Calculated properties

We ran r2SCAN+rVV10, from the Fermi surface on Sn$_{6}$Bi$_{3}$Sb [R3m] and found that its average plasma frequency is 7.08 eV. When TlRaO$_{3}$ [I4/mcm] is calculated with DFT-r2SCAN, the crystal density is 9.71 g/cm^3, the E$_{hull}$ (compound itself excluded from the hull) is 111 meV atom⁻¹, the E$_{coh}$ per atom is 3.85 eV per atom and the total density of states (TDOS) at E$_{F}$ is 0.22 per eV per atom. When Fe5AlSi4 [P4/mmm] is calculated with DFT-r2SCAN, the phonon-limited resistivity at 300 K along the most conductive direction (r2SCAN, with any spin-orbit correction) is 3.79 uOhm cm. When CaO$_{2}$ [P-6m2] is calculated with DFT-r2SCAN, the net spin moment is 0.00 μ_B/atom.